a mean-field microkinetic model on r²SCAN+rVV10//rev-vdW-DF2 (worse than guessing on published processes) predicts that CoSi2 on Co/Si-terminated CoSi2(110) (thermal ALD, pulse order: Co(Me-amd)2, SiH2I2) (doses: 10 Pa for 2 s then 100 Pa for 10 s, with 5 s purges, Me-amd: N,N'-dimethylacetamidinate) (remark: this model missed its lab check; the model has no sink for the precursor's carbon, so any that stays limits growth; some by-products' volatility is assumed; the precursor may be bound too weakly, as this method favours another spin; no growth of CoSi2, with solid C favoured; that may be false, as this functional puts deposition too far uphill) has a net Co atom uptake per ALD cycle at 400 °C of 0.071 atoms/nm² and a net Si atom uptake per ALD cycle at 400 °C of 0.14 atoms/nm².